## interstitial Cl inside the layer in free-standing monolayer ZrNCl (β)
rev-vdW-DF2 results
remark: the same atoms are lower as another defect; not checked against measurements
binding energy of the free neutral atom to the sheet (positive if bound): -2.80 eV

## Nb adatom defect in free-standing monolayer WSe2 (2H phase)
hybrid DFT (HSE06) results
remark: the same atoms are lower as another defect; not checked against measurements
binding energy of the free neutral atom to the sheet (positive if bound): 1.20 eV

## Si adatom on a freestanding MoSi2N4 monolayer
hybrid DFT (HSE06) results
remark: not checked against measurements
binding energy of the free neutral atom to the sheet (positive if bound): 0.51 eV